Simulation summary

According to r²SCAN, the Co-doped (10-13)[1-210] symmetric tilt grain boundary in hcp Ru (substitutional solute on the Ru site, 4.5 atoms nm⁻²) (remark: the functionals differ on the solute's moment) has a magnetic moment of the Co impurity of 1.82 μB.